Simulation summary

Crystal	Space group	Method	Result
trigonal As1 Te3	P-3, No. 147	HSE06	calculated band gap E_g 0.32 eV
rhombohedral Al4 Mn1 Ni3	R-3m, No. 166	r2SCAN	density ρ 5.70 g/cm³; energy above the lowest-energy combination of other phases 52 meV/atom; cohesion energy 4.48 eV per atom; density of states at the Fermi level 0.46 per eV per atom